When K₂PtCl₆(100) on top of BaS₃(001) is calculated with r2SCAN+rVV10, the separation work is 0.243 J/m^2, the minimum interfacial distance is 3.25 Å and the dipole-induced potential shift at the interface is -0.743 eV.
We ran r2SCAN+rVV10 on P63/mmc MgMoN2(0001) on P63/mmc MoSe2(0001) and found that its separation work is 0.946 J/m^2, its minimum interfacial distance is 2.71 Å and its dipole-induced potential shift at the interface is -1.13 eV.
When TiN(100)/TiS<sub>2</sub>(0001) is calculated with r2SCAN+rVV10 (remark: this method failed a lab check: work of separation), the separation work is 1.48 J/m^2.
When Fm-3m Pb(100) on Pnma Sb2Se3(101), fit 2 is calculated with r2SCAN+rVV10 (remark: this method failed a lab check: work of separation), the separation work is 0.402 J/m^2.